Calculated properties

We ran LAK with a full core hole on r2SCAN geometries on an O atom (neighbours Ga at 1.91 Å (which has 5 O), Ga at 1.93 Å (5 O), Ga at 1.94 Å (5 O)) in amorphous In-Ga oxide (In:Ga = 1:5) (defect-free, quenched sample 8, 1 eV broadening, energy scale calibrated to ZnO's measured peak) (remark: such values missed their lab check; a learned potential made the glass) and found that its O K-edge XANES onset energy at σ = 0.25 Mb is 532.11 eV, its O K-edge absorption centroid position in the 528–548 eV window is 539.35 eV, its energy position of peak 1 of 5 in the O K-edge X-ray absorption near-edge structure is 533.9 eV, its O K-edge absorption peak energy (2nd of 5 peaks) is 537.2 eV, its position of the 3rd of 5 oxygen K-edge X-ray absorption peaks is 541.2 eV and its O K-edge XANES peak energy (peak 4 of 5) is 545.1 eV. We ran r2SCAN with half a core hole on an O atom (neighbours Ga at 1.83 Å (which has 4 O), Ga at 1.95 Å (5 O), Zn at 2.14 Å (4 O), Zn at 2.37 Å (5 O); 2.97 Å from the defect) at an O vacancy (charge +2; the missing O was bonded to 2 Ga and 1 Zn; nearest metals Zn at 2.8 Å, Ga at 2.9 Å, Ga at 3.0 Å, Zn at 3.0 Å and Ga at 3.3 Å) in amorphous Ga-Zn mixed oxide with a molar Ga-to-Zn ratio of 1:2 (1 eV broadening, energy scale calibrated to ZnO's measured peak) (remark: such values missed their lab check; a learned potential made the glass; includes a lasting rearrangement of the glass) and found that its O K-edge XANES onset energy at σ = 0.25 Mb is 532.37 eV, its O K-edge absorption centroid position in the 528–548 eV window is 538.83 eV, its energy position of peak 1 of 3 in the O K-edge X-ray absorption near-edge structure is 535.0 eV, its O K-edge absorption peak energy (2nd of 3 peaks) is 541.5 eV and its position of the 3rd of 3 oxygen K-edge X-ray absorption peaks is 543.8 eV. We ran r2SCAN with a full core hole on an O atom (neighbours Ga at 1.80 Å (which has 4 O), Ga at 1.81 Å (4 O)) in amorphous oxide with a metal composition of In:Ga:Zn = 1:4:1 (defect-free, quenched sample 4, rearranged to a lower form, 1 eV broadening, energy scale calibrated to ZnO's measured peak) (remark: such values missed their lab check; a learned potential made the glass) and found that its O K-edge XANES onset energy at σ = 0.25 Mb is 532.10 eV, its O K-edge absorption centroid position in the 528–548 eV window is 538.47 eV, its energy position of peak 1 of 2 in the O K-edge X-ray absorption near-edge structure is 534.7 eV and its O K-edge absorption peak energy (2nd of 2 peaks) is 537.5 eV. When an O atom (neighbours Ga at 1.85 Å (which has 4 O), Zn at 1.95 Å (4 O), Zn at 1.98 Å (4 O), Zn at 2.29 Å (5 O)) in amorphous Ga-Zn mixed oxide with a molar Ga-to-Zn ratio of 1:5 (defect-free, quenched sample 6, 1 eV broadening, energy scale calibrated to ZnO's measured peak) is calculated with LAK with a full core hole on r2SCAN geometries (remark: such values missed their lab check; a learned potential made the glass), the O K-edge XANES onset energy at σ = 0.25 Mb is 532.46 eV, the O K-edge absorption centroid position in the 528–548 eV window is 538.43 eV, the energy position of peak 1 of 3 in the O K-edge X-ray absorption near-edge structure is 535.3 eV, the O K-edge absorption peak energy (2nd of 3 peaks) is 537.6 eV and the position of the 3rd of 3 oxygen K-edge X-ray absorption peaks is 542.5 eV.